First-principles data

At the r2SCAN+rVV10 with HSE06 band edges level, the SrCaGe(101) [Pnma]/BiVO4(001) [Pbcn] heterointerface (remark: this method missed its lab check) shows a conduction band lineup (film measured from the substrate) of 0.41 eV.

At the r2SCAN+rVV10 with HSE06 band edges level, the Si3Ge(112) [P-4m2] [diamond structure (110)]/PbSe(110) [Fm-3m] heterointerface (remark: this method missed its lab check) shows a conduction band lineup (film measured from the substrate) of 0.91 eV.

At the r2SCAN+rVV10 with HSE06 band edges level, R3m MoS2(0001) on R-3m GeSb2Te4(0001) (remark: this method missed its lab check) shows a conduction band lineup (film measured from the substrate) of 0.28 eV.

According to r2SCAN+rVV10 with HSE06 band edges, the Bi2O2Se(103) [I4/mmm]/InGaP2(100) [P-4m2] [zincblende (110)] heterointerface has a conduction band lineup (film measured from the substrate) of -1.58 eV.

At the HSE06 hybrid DFT level, the MgGeP2(001) [I-42d]/InGaP2(001) [P-4m2] [zincblende (100)] heterointerface (remark: not checked against measurements) shows a conduction band lineup (film measured from the substrate) of 0.00 eV.

According to r2SCAN+rVV10 with HSE06 band edges, the La2Si2O7(011) [P21/c]/BiAlO3(11-20) [R3c] heterointerface has a conduction band lineup (film measured from the substrate) of 2.63 eV.

At the r2SCAN+rVV10 with HSE06 band edges level, Fm-3m RbI(100) on P4/nmm BiOI(001) (remark: this method missed its lab check) shows a conduction band lineup (film measured from the substrate) of 3.78 eV.

According to r2SCAN+rVV10 with HSE06 band edges, the Sr2TiO4(001) [I4/mmm]/Bi2O3(10-1) [P21/c] heterointerface (remark: this method missed its lab check) has a conduction band lineup (film measured from the substrate) of -0.22 eV.

At the r2SCAN+rVV10 with HSE06 band edges level, the BiI3(0001) [R-3]/BaF2(111) [Fm-3m] heterointerface (remark: this method missed its lab check) shows a conduction band lineup (film measured from the substrate) of -4.89 eV.

At the r2SCAN+rVV10 with HSE06 band edges level, the ZnTe(110) [F-43m]/Bi2Sn2O7(110) [Fd-3m] heterointerface (remark: this method missed its lab check) shows a conduction band lineup (film measured from the substrate) of 1.53 eV.

According to r2SCAN+rVV10 with HSE06 band edges, the BiPO4(0001) [P3121]/ZnAl2S4(111) [Fd-3m] heterointerface (remark: this method missed its lab check) has a conduction band lineup (film measured from the substrate) of -0.50 eV.

At the r2SCAN+rVV10 with HSE06 band edges level, R-3m TlBiS2(0001) on R-3m RbHoSe2(0001) (remark: 4f levels left out; this method missed its lab check) shows a conduction band lineup (film measured from the substrate) of -1.46 eV.

At the r2SCAN+rVV10 with HSE06 band edges level, the PdS2(001) [Pbca]/BiOCl(001) [P4/nmm] heterointerface (remark: this method missed its lab check) shows a conduction band lineup (film measured from the substrate) of 0.36 eV.

According to r2SCAN+rVV10 with HSE06 band edges, the BiOI(001) [P4/nmm]/BeO(10-10) [P63mc] heterointerface (remark: this method missed its lab check) has a conduction band lineup (film measured from the substrate) of -6.22 eV.

At the r2SCAN+rVV10 with HSE06 band edges level, the InSe(0001) [P-6m2]/PbBrF(001) [P4/nmm] heterointerface (remark: this method missed its lab check) shows a conduction band lineup (film measured from the substrate) of -0.17 eV.

At the r2SCAN+rVV10 with HSE06 band edges level, Fm-3m MgO(100) on I4mm Pb2ZrTiO6(110) [perovskite (100)] (remark: this method missed its lab check) shows a conduction band lineup (film measured from the substrate) of 2.89 eV.